GeAs2O5 (#4) by r2SCAN+rVV10 => self-trapping energy for holes 0.31 eV, ε_STH − ε_VBM 1.25 eV
CsNaIn2F6 (Pc) by r²SCAN => self-trapping energy for holes 1.59 eV, ε_STH − ε_VBM 3.21 eV
NaGaGeO4 (#146) by r²SCAN => self-trapping energy for holes 0.96 eV, ε_STH − ε_VBM 2.38 eV
Si4B4O7N4H2 (C2) by r2SCAN+rVV10 (remark: no self-trapped carrier was found) => self-trapping energy for holes 0.00 eV
Sr2Ca3V3O13 (#174) by r2SCAN+rVV10 => self-trapping energy for holes 1.17 eV, ε_STH − ε_VBM 2.18 eV
Zn7Ge(SH)8Cl8 (#1) by r²SCAN => self-trapping energy for holes 1.13 eV, ε_STH − ε_VBM 2.63 eV
K3MoO4(OH) (#62) by r²SCAN => self-trapping energy for holes 1.04 eV, ε_STH − ε_VBM 2.17 eV, depth of the small hole polaron state localised on oxygen 2.17 eV
BiScO3 (#148) by r2SCAN+rVV10 => self-trapping energy for holes 0.14 eV, ε_STH − ε_VBM 1.15 eV